DFT results

SmCu2In [Fm-3m, No. 225]
functional: PBEsol with Hubbard-I f levels
calculated energy gap within Hubbard-I (either gapless or with a 4f level as a gap edge): 0.0 eV

MgZnPo2 [I-42d]
functional: r2SCANh
ΔEf: -0.61 eV/atom

AlB3O6 (aluminum metaborate) [P2_1, No. 4]
functional: r2SCAN+rVV10
B0: 136 GPa

Na4Mn3H2S6 [Cm, No. 8]
functional: DFT (r2SCAN)
ΔEf: -1.02 eV/atom

Fe4F13 [P4/mmm, No. 123], transition: Néel
functional: r2SCAN+U fit to orders
MFA antiferromagnetic transition temperature T_N by energy-mapping analysis: 619 K
Curie–Weiss temperature ΘCW from exchange parameters fitted to magnetic orderings: -657 K
magnon bandwidth from energy mapping: 65 meV
magnon speed from a fit to the energies of magnetic configurations: 21.6 km s⁻¹

Na2Fe5O9 [P-3m1, No. 164]
functional: DFT (r2SCAN)
density ρ: 3.81 g/cm3
decomposition energy (negative if stable): 75 meV per atom
E_coh: 4.81 eV/atom
density of states at the Fermi level: 0.24 per eV per atom

RbKO [P4/nmm], gap: HSE06, wavelength: 589, thickness: 500
functional: DFT (r2SCAN)
calculated Kane parameter Ep for the transition across the lowest direct bandgap: 0.00 eV

Li3LuBi2 [I-42d, No. 122]
functional: DFT (r2SCAN)
atomic volume: 27.1 Å³ per atom

CsInCl2 [R-3m]
functional: hybrid DFT (HSE06)
calculated Eg (direct): 3.96 eV

Pb3Rh2Te3 [R-3]
functional: r2SCAN+rVV10
shear modulus G: 40 GPa
elastic modulus (E): 101 GPa

Sr2FeTaO6 [I4/m, No. 87], species: O2
functional: r2SCAN+U
decomposition energy per O2 released: 6.65 eV per molecule
weight fraction released as O2 in the first step: 4.7 %

double perovskite Ba2CaTeO6
functional: r2SCANh
ΔEf: -2.63 eV/atom

Cs4ZrSe4 [P-421c]
functional: DFT (PBE)
magnetic moment: 0.00 μB per atom

Li2PtH6 (lithium hexahydridoplatinate(IV)) [Fm-3m, No. 225]
functional: DFT (r2SCAN)
density ρ: 4.77 g/cm3
decomposition energy (negative if stable): -52 meV per atom
E_coh: 2.96 eV/atom

KBePO4 (potassium beryllium phosphate) [Pna2_1, No. 33]
functional: a fit to the RPA's screening (on r2SCAN's bands)
inverse screening length: 1.43 Å⁻¹

Fe8CH [Immm]
functional: DFT (r2SCAN)
atomic volume: 10.3 Å³ per atom